| compound | space group | method | polycrystalline longitudinal elastic wave velocity vl [km s⁻¹] | transverse sound velocity vt of the polycrystalline aggregate [km s⁻¹] | Debye temperature from elastic constants [K] |
|---|---|---|---|---|---|
| Ba2LaAuO6 | Fm-3m | PET-MAD-S 1.6+D3(BJ) (machine-learned potential) | 4.963 | 2.542 | 337.5 |
| MnCoRhTa | I-4m2 | PBEsol | 5.321 | 2.840 | 401.4 |
| RuW2Ta | F-43m | PET-OMat-S (machine-learned potential) | 4.902 | 2.508 | 331.4 |
| VRuPt2 | P4/mmm | PBEsol | 5.696 | 3.249 | 446.8 |
| Ag2FePbS4 | Fmm2 | r2SCAN | 3.494 | 1.382 | 162.2 |
| ZnPt2Y2 | Immm | PBEsol | 4.090 | 1.964 | 242.2 |
| Li3LuSc2Te6 | P-31m | PBEsol | 3.570 | 2.153 | 241.6 |
| Ga3Nb3Ti3Zr2Hf | Cmm2 | PBEsol | 4.866 | 2.340 | 301.7 |
| La3CAs | Pm-3m | PET-MAD-S 1.6 (machine-learned potential) | 4.279 | 2.404 | 267.9 |
| YLaRbKTeS3 | Pm | PBEsol | 4.009 | 2.290 | 244.2 |
| KGaGeSe3S | P1 | PBEsol | 2.966 | 1.676 | 182.1 |
| Ca4TeSIBr | P2/m | PBEsol | 3.960 | 2.252 | 246.0 |